Calculated properties

When CaLa2P [R-3m, #166] is calculated with r²SCAN+rVV10, the abs(C_Q) for La is 21.2 MHz, the La NQR frequency ν_NQR (highest line) is 4.54 MHz, the V_zz(P) is 0.40 ×10²¹ V/m² and the P quadrupolar asymmetry parameter η_Q is 0.00.
We ran r²SCAN+rVV10 on Fe(C3H6O)2(SCN)2 [P-1, #2] and found that its abs(C_Q) for S is 35.3 MHz and its S NQR frequency ν_NQR (highest line) is 17.7 MHz.